| Compound | Symmetry | Theory | Calculated electronic band gap [eV] |
|---|---|---|---|
| FGa3MnNb12O35 | P1, triclinic | HSE06 hybrid DFT | 3.2 |